First-principles data

According to HSE06, CsK₂AlAs₂ [Ibam] has a computed electronic band gap of 1.14 eV.
At the r2SCAN level, Li7AmO6 [R3] shows a computed electronic band gap of 1.21 eV.
According to HSE06, Rb₂Zn₃O₄ [C2/c] has a computed electronic band gap of 3.14 eV.
At the r2SCAN level, Ba₁₃Y₆F₄₃ [R3] shows a computed electronic band gap of 0.00 eV.
According to HSE06, K₄Mg₃Cl₁₀ [I4/mmm] has a computed electronic band gap of 6.12 eV.
According to r2SCAN+rVV10, RbPuGeTe₃ [P2₁/m] has a computed electronic band gap of 0.55 eV.
According to r2SCAN, Ca₂MoN₃ [C2/c] has a computed electronic band gap of 0.00 eV.
At the HSE06 level, Cs₃Ag₂HgCl₉ [P3̄m1] shows a computed electronic band gap of 0.00 eV.
According to HSE06, VWO₄ [Pbcn] has a computed electronic band gap of 0.00 eV.
At the r2SCAN level, Cr₂Mn₂₁C₆ [P1] shows a computed electronic band gap of 0.00 eV.
At the r2SCAN+rVV10 level, C₁₀H₁₀AuN₂S₈ [P1̄] shows a computed electronic band gap of 0.28 eV.
At the r2SCAN level, Nb₁₄VPt [P4/mmm] shows a computed electronic band gap of 0.00 eV.
At the HSE06 level, TlUSeS₂ [Pmmn] shows a computed electronic band gap of 0.53 eV.
According to r2SCAN, Ag₃AuZn₆ [P2₁/m] has a computed electronic band gap of 0.00 eV.
At the HSE06 level, InGa2MoO6 [C2/c] shows a computed electronic band gap of 1.56 eV.
According to HSE06, Rb₆H₅Cl [C2/m] has a computed electronic band gap of 4.40 eV.
At the r2SCAN+U level, Ba₂HoUO₆ [I4/m] (remark: 4f levels left out) shows a computed electronic band gap of 2.82 eV.
According to HSE06, PuHBr₂ [R3m] has a computed electronic band gap of 3.18 eV.
At the HSE06 level, ZnMn₂Cl₆ [C2/c] shows a computed electronic band gap of 4.93 eV.
At the r2SCAN level, Ti₅NiRh₄ [P4/mmm] shows a computed electronic band gap of 0.00 eV.
According to HSE06, Na₂SrThBr₈ [P2/m] has a computed electronic band gap of 4.39 eV.
According to HSE06, NaAgSnBr₆ [P312] has a computed electronic band gap of 1.78 eV.
At the HSE06 level, NaFe(SeO3)2 [Pnma] shows a computed electronic band gap of 3.37 eV.
According to HSE06, RbH₂PO₃S [Cm] has a computed electronic band gap of 5.92 eV.
At the r2SCAN level, LaScAl [P4/nmm] shows a computed electronic band gap of 0.00 eV.
According to HSE06, Cs₂VH₄F₁₀ [P2₁/c] has a computed electronic band gap of 3.56 eV.
At the r2SCAN level, Y₃Sc₇Rh₄ [C2/m] shows a computed electronic band gap of 0.00 eV.
According to HSE06, CuMn₂Te₄ [Fd3̄m] has a computed electronic band gap of 0.00 eV.
At the HSE06 level, C₂₄H₂₀I₂N₄O₁₀ [P1̄] shows a computed electronic band gap of 2.20 eV.
At the HSE06 level, BiMgTaO₅ [Pbca] shows a computed electronic band gap of 4.33 eV.
At the r2SCAN level, LaNiRhSn₂ [P4/nmm] shows a computed electronic band gap of 0.00 eV.
According to r2SCAN+rVV10, CsAc2AgS4 [Cmcm] has a computed electronic band gap of 2.01 eV.